Simulation summary

Q: What does GGA-PBEsol give for ordered NaBr0.2I0.8 (space group I4/mmm, tetragonal)?
A: The hole mass (harmonic mean over directions) is 0.910 m_e, the shear modulus (Hill average) is 9.57 GPa, the Young's modulus (Hill average) is 24.30 GPa, the elastic constant C11 is 29.66 GPa and the elastic constant C12 is 15.06 GPa.

Task: estimate the GGA-PBEsol result for In2MgS2Te2 (space group C2, monoclinic) (remark: doubtful).
Answer: hole mass (harmonic mean over directions) 0.250 m_e

Q: What does GGA-PBEsol give for AgTl2CrCl6 (space group C2/m) (remark: doubtful)?
A: The hole mass (harmonic mean over directions) is 2.016 m_e.

Q: What does rVV10 give for the cadmium tin iodide CdSn2I6 (space group C2/m, monoclinic)?
A: The hole mass (harmonic mean over directions) is 0.677 m_e, the shear modulus (Hill average) is 7.65 GPa, the Young's modulus (Hill average) is 20.05 GPa and the Poisson's ratio (Hill average) is 0.310.

Q: What does EV93 give for La4SiGeBr4 (space group P2/m, monoclinic) (remark: doubtful)?
A: The hole mass (harmonic mean over directions) is 0.951 m_e.

Task: estimate the GGA-PBEsol result for Au4KRbCs6P4 (space group Cm, monoclinic).
Answer: hole mass (harmonic mean over directions) 1.084 m_e, shear modulus (Hill average) 7.00 GPa, Young's modulus (Hill average) 18.77 GPa, highest zone-centre vibration of the computed cell 305.0 cm⁻¹, energy of mixing from Cs3KAu2P2 and Cs3RbAu2P2 in the Pm structure -0.174 meV/atom and Poisson's ratio (Hill average) 0.342

Q: What does r2SCAN meta-GGA give for Cd2Ge2AsP3 (space group C2, monoclinic)?
A: The hole mass (harmonic mean over directions) is 0.155 m_e, the median energy of the optical transitions is 3.853 eV and the energy of mixing from CdGeP2 and CdGeAs2 in the I-42d structure is 3.119 meV/atom.

Task: estimate the mBEEF result for the francium lithium phosphide FrLi2P (space group Pmmn, orthorhombic) (remark: doubtful).
Answer: hole mass (harmonic mean over directions) 0.586 m_e

Q: What does r2SCAN meta-GGA give for the magnesium lead sulfide Mg2PbS3 (space group P-3m1, trigonal)?
A: The hole mass (harmonic mean over directions) is 0.426 m_e.

Q: What does GGA-PBEsol give for ZnAcAsO (space group P4/nmm, tetragonal) (remark: doubtful: the gap is so narrow that the bands may be inverted)?
A: The hole mass (harmonic mean over directions) is 0.288 m_e.

Q: What does r2SCAN+D4+SOC give for BaLaAgS3 (space group P21/m)?
A: The hole mass (harmonic mean over directions) is 0.797 m_e.

Task: estimate the rVV10 result for an ultrathin sheet of MoWSSe3 (space group P21/m, monoclinic) (2 monolayers).
Answer: hole mass (harmonic mean over directions) 1.044 m_e

Task: estimate the DFT-LDA result for InAg2BSe4 (space group I-4, tetragonal).
Answer: hole mass (harmonic mean over directions) 0.630 m_e

Q: What does GGA-PBEsol give for Sr2MgBi2 (space group Cmc21)?
A: The hole mass (harmonic mean over directions) is 0.139 m_e, the shear modulus (Hill average) is 16.93 GPa, the Young's modulus (Hill average) is 42.43 GPa, the Poisson's ratio (Hill average) is 0.253, the longitudinal speed of sound in a polycrystal is 2.942 km/s and the transverse speed of sound in a polycrystal is 1.692 km/s.

Q: What does N12 give for Hg3Zn5Mg2S6Se4 (space group C2, monoclinic)?
A: The hole mass (harmonic mean over directions) is 0.338 m_e.

Q: What does r2SCAN+rVV10 give for the lead cadmium sulfide Pb3CdS4 (space group Imm2, orthorhombic)?
A: The hole mass (harmonic mean over directions) is 0.244 m_e.